First-principles data

orthorhombic ZnRhMg in Amm2, +1% biaxial strain in the (100) plane | DFT (PBEsol) | frequency of the lowest Γ-point optical mode (negative values denote imaginary frequencies) 81.28 1/cm
Rb2CdCl2Br2 in I4/mmm | DFT-LDA | frequency of the lowest Γ-point optical mode (negative values denote imaginary frequencies) 43.66 1/cm | mean electronic dielectric constant ε_∞ 3.258 | static refractive index n(0) averaged over directions 1.805 | birefringence Δn (n_e − n_o) 0.008